Compound, Case, Theory, Remark, Arrhenius activation energy of molecular desorption (250 °C) [eV], Log10 of the rate constant of molecular desorption in s⁻¹ (150 °C), Log10 of the rate constant of molecular desorption in s⁻¹ (250 °C), Log10 of the rate constant of molecular desorption in s⁻¹ (350 °C)
amorphous HfO2 with 6.7 OH/nm², "(cyclopentadienyl)trimethoxohafnium adsorbed on a full inhibitor layer of acetic acid (bound by AcOH + OH* → C2H3O2* + H2O; 6.7 per nm²), less one molecule per cell,, 1.19 nm² cell", transition-state theory on HSE06-D3(BJ)//r2SCAN+rVV10, not checked against measurements; one patch of a glass that a learned potential made; with estimated vibrations, 0.72, 9.7, 11.4, 12.5